Simulation summary

Task: estimate the PBEsol ΔSCF on r2SCAN geometries result for a Ru atom (bonded to 1 O at 1.93 Å and 9 Ru at 2.55 to 2.77 Å; bonded to the added O; 4.1 Å into the electrode from the electrode's other outer plane) at interstitial O (3.5 Å into the electrode from the electrode's outer plane) in a stack of metal-insulator-metal stack (amorphous SiO$_{2}$, Ru(0001) electrodes, O excess of 1.1 atoms/nm²) (remark: atoms' shifts narrowly missed their lab check; one small model of the interface).
Answer: Ru 3d BE shift vs. the same atom without the defect 0.23 eV, contribution of initial-state effects to the ruthenium 3d XPS shift compared with the same atom without the defect 0.26 eV and core-hole screening contribution to the Ru 3d shift with respect to the same atom in the absence of the defect -0.03 eV